Simulation summary

[r²SCAN] Cu4BaP2 (#65) (remark: metallic, and in good metals electrons carry most of the heat): K/μ = 2.32, vl = 4.39 km s⁻¹, speed of sound (transverse waves) = 2.30 km s⁻¹, mean sound speed = 2.57 km s⁻¹, θ_Debye = 296 K, glass limit of κ_lat = 0.75 W/mK
[r²SCAN+U] Sr2CrSbO6 (C2/m): hole effective mass at 5 degrees from the direction perpendicular to the bc plane = 2.2 mₑ, valence-band hole effective mass at an angle of 5° to c = 4.5 mₑ, m*h,b = 4.5 mₑ
[r²SCAN] ZnRuNiGe (#47): C_abs/V of a small sphere in water (400–700 nm) = 18 μm²/μm³, C_abs/V of a small sphere in water (700–1350 nm) = 4.9 μm²/μm³
[r²SCAN] RhWV6 (#65): mean Bader charge on vanadium atoms = 0.48 e, mean Bader charge on tungsten atoms = -1.13 e, mean Bader charge on rhodium atoms = -1.73 e
[r²SCAN] CuAsSe (#164): E_form = -0.1 eV atom⁻¹
[r²SCAN shifted to the HSE06 gap] Ba3Cu2Al2F16 (P21): photon energy hν at the 1 per micron onset of direct absorption = 5.10 eV, theoretical excess of the optical onset over the energy gap = 0.01 eV, photon energy hν at the 10 per micron onset of direct absorption = 8.08 eV, optical absorption coefficient for vertical transitions at a wavelength of 589 nm = 0.00 per μm, limiting efficiency of a 0.5-micrometre-thick solar cell based on the direct absorption spectrum = 0.0 %
[r²SCAN+U shifted to the HSE06 gap] MoPO4F (#12): refractive index at 18° from [001] at a wavelength of 589 nm = 1.80, refractive index at 589 nm in a direction 10° from the a axis = 2.01, n (E ∥ b, λ = 589 nm) = 2.10
[r²SCAN+rVV10] LiH3S2 (#12): shortest H–S distance = 1.35 angstrom, shortest Li–S distance = 2.43 angstrom
[r²SCAN+rVV10] Bi2TmNa3Se6 (#12) (remark: 4f levels left out): theoretical lowest direct bandgap = 2.34 eV
[r²SCAN] HfPu2Li3Se6 (#12): Pu 6d partial density of states at the Fermi level per eV per Pu atom = 0.25, Pu 5f partial density of states at the Fermi level per eV per Pu atom = 2.52, Hf 5d partial density of states at the Fermi level per eV per Hf atom = 0.66, Se 4p partial density of states at the Fermi level per eV per Se atom = 0.041
[r²SCAN+rVV10 shifted to the HSE06 gap] Re2SCl8 (#12): static refractive index n(0) = 2.75, high-frequency dielectric constant ε∞ = 7.58, real part of the complex refractive index at 589 nm = 3.32, optical birefringence (λ → ∞) = 0.641, Δn(589 nm) = 1.941, photon energy hν at the 1 per micron onset of direct absorption = 1.06 eV
[r²SCAN] In4MgCa5 (#123): Ca 3d partial density of states at the Fermi level per eV per Ca atom = 0.39, In 5s partial density of states at the Fermi level per eV per In atom = 0.044, In 5p partial density of states at the Fermi level per eV per In atom = 0.51
[r²SCAN] In3Pt2Sc2Y (#38): electron occupation of the 5s subshell per indium atom = 1.2, barycentre of the filled part of the In 5s band referenced to the Fermi energy = -5.81 eV, electron occupation of the 5p subshell per indium atom = 2.3, barycentre of the filled part of the In 5p band referenced to the Fermi energy = -2.71 eV
[r²SCAN shifted to the HSE06 gap] Al2CuAgO4 (#187): static refractive index n(0) = 2.17, high-frequency dielectric constant ε∞ = 4.69, real part of the complex refractive index at 589 nm = 2.26, optical birefringence (λ → ∞) = 0.163, Δn(589 nm) = 0.213, photon energy hν at the 1 per micron onset of direct absorption = 3.56 eV
[r²SCAN] Ca2Zn2Ge (C2/m): imaginary part of the dielectric constant due to interband transitions at 0.5 eV = 35, imaginary part of the dielectric constant due to interband transitions at 0.75 eV = 31, imaginary part of the dielectric constant due to interband transitions at 1 eV = 22, imaginary part of the dielectric constant due to interband transitions at 1.25 eV = 24, imaginary part of the dielectric constant due to interband transitions at 1.5 eV = 21, imaginary part of the dielectric constant due to interband transitions at 2 eV = 17
[r²SCAN] V5Rh4Ir (P4/mmm): unscreened intraband plasma energy = 6.12 eV, minimum principal-axis bare plasma energy ħω_p,min = 5.34 eV, lowest volume plasmon energy Ep = 11.67 eV, solar energy absorption of an opaque layer = 35 %, T_lum (film thickness 10 nm) = 9 %, hyperbolic window width = 0.00 eV
[r²SCAN] Y2IrAl4Ge2 (I4/mmm): electron occupation of the 4d subshell per yttrium atom = 2.2, barycentre of the filled part of the Y 4d band referenced to the Fermi energy = -2.63 eV, electron occupation of the 5d subshell per iridium atom = 8.2, barycentre of the filled part of the Ir 5d band referenced to the Fermi energy = -3.99 eV, electron occupation of the 3p subshell per aluminum atom = 2.0, barycentre of the filled part of the Al 3p band referenced to the Fermi energy = -4.34 eV
[r²SCAN] Ba3MgTaNbO9 (P3m1): electron effective mass mn* (density of states) = 1.0 mₑ, Nc at 300 K = 2.7e+19 per cm³, energy separation to the next conduction band = 0.09 eV, effective mass of holes = 2.1 mₑ, valence-band density-of-states effective mass = 7.0 mₑ, effective density of states in the valence band at 300 K = 4.6e+20 per cm³
[r²SCAN+rVV10 shifted to the HSE06 gap] SnLaTlBr6 (#163): no(589 nm) = 2.10, refractive index n in the crystallographic c direction at λ = 589 nm = 2.04
[r²SCAN] orthorhombic heptachromium tricarbide: largest sphere-integrated spin magnetisation = 1.34 μ_B, energy by which the best altermagnetic configuration is favored over the best non-altermagnetic one = -1.5 meV per magnetic atom
[r²SCAN] Sn6Rh6Ca (#71): mean interband ε″ (800–2500 nm) = 21
[r²SCAN shifted to the HSE06 gap] Ag2GeF6 (P21/c): photon energy hν at the 1 per micron onset of direct absorption = 4.88 eV, theoretical excess of the optical onset over the energy gap = 0.66 eV, photon energy hν at the 10 per micron onset of direct absorption = 7.65 eV, optical absorption coefficient for vertical transitions at a wavelength of 589 nm = 0.00 per μm, limiting efficiency of a 0.5-micrometre-thick solar cell based on the direct absorption spectrum = 0.0 %
[r²SCAN] IrY3Na3O8 (#166): shortest Ir–O distance = 2.07 angstrom, shortest Y–O distance = 2.24 angstrom, shortest Na–O distance = 2.46 angstrom
[r²SCAN + SOC] Ru4VHf3 (#123): MCA constant = 0.067 MJ/m³, magnetocrystalline anisotropy energy = 0.054 meV per magnetic atom